First-principles data

* MoRu2Co (P4/mmm): DFT-PBE frequency of the lowest Γ-point optical mode (negative values denote imaginary frequencies) 125.3 cm⁻¹
* TlBr (thallium bromide), 2D slab: SCAN frequency of the lowest Γ-point optical mode (negative values denote imaginary frequencies) 24.35 cm⁻¹
* Ga3AlP4 (P3m1): DFT-PBEsol frequency of the lowest Γ-point optical mode (negative values denote imaginary frequencies) 62.23 cm⁻¹, ε∞ (isotropic average) 9.912, long-wavelength refractive index n∞ averaged over polarisation directions 3.148
* MgW intermetallic (Cmmm, orthorhombic), (010) biaxial strain, ε = -1%: DFT-PBEsol frequency of the lowest Γ-point optical mode (negative values denote imaginary frequencies) 109.5 cm⁻¹
* YLuIn2O6 (yttrium lutetium indium oxide) (I-42m, tetragonal): MACE-MPA-0+D3(BJ) (machine-learned potential) frequency of the lowest Γ-point optical mode (negative values denote imaginary frequencies) -273.8 cm⁻¹
* In2GaAs2Sb (P-3m1, trigonal), (0001) biaxial strain, ε = -2.4%: DFT-PBE frequency of the lowest Γ-point optical mode (negative values denote imaginary frequencies) 53.65 cm⁻¹
* Sc7V intermetallic (P-6m2, hexagonal): PET-OMat-S (machine-learned potential) frequency of the lowest Γ-point optical mode (negative values denote imaginary frequencies) 44.70 cm⁻¹
* MoCSi (I4mm), +0.8% biaxial strain in the (001) plane: PET-OMat-S (machine-learned potential) frequency of the lowest Γ-point optical mode (negative values denote imaginary frequencies) 181.2 cm⁻¹
* ordered HgSe0.5Te0.5 (R3m, rhombohedral), under 3 GPa: MACE-MPA-0 (machine-learned potential) frequency of the lowest Γ-point optical mode (negative values denote imaginary frequencies) 17.62 cm⁻¹
* ordered In0.4Ga0.2Al0.4P (R3m, rhombohedral), +1.2% [1-100] uniaxial strain: DFT-PBEsol frequency of the lowest Γ-point optical mode (negative values denote imaginary frequencies) 41.99 cm⁻¹
* GeSe, 2D slab: DFT (LDA) frequency of the lowest Γ-point optical mode (negative values denote imaginary frequencies) 70.77 cm⁻¹
* In2S3 (indium sulfide) (R-3m, rhombohedral): PBE+D3(BJ) frequency of the lowest Γ-point optical mode (negative values denote imaginary frequencies) -81.13 cm⁻¹
* MgSc2GeO6 (P21/c), at 10 GPa: DFT-r2SCAN frequency of the lowest Γ-point optical mode (negative values denote imaginary frequencies) 118.2 cm⁻¹, ε∞ (isotropic average) 4.215, long-wavelength refractive index n∞ averaged over polarisation directions 2.053
* orthorhombic tridymite (SiO2) (C2221, orthorhombic): DFT-PBEsol frequency of the lowest Γ-point optical mode (negative values denote imaginary frequencies) 41.14 cm⁻¹
* SrSc2ZrO6 (strontium scandium zirconium oxide) (R32, rhombohedral): DFT-PBEsol frequency of the lowest Γ-point optical mode (negative values denote imaginary frequencies) -236.3 cm⁻¹
* ordered ZnBr1.5I0.5 (P-6m2, hexagonal): DFT (LDA) frequency of the lowest Γ-point optical mode (negative values denote imaginary frequencies) -42.05 cm⁻¹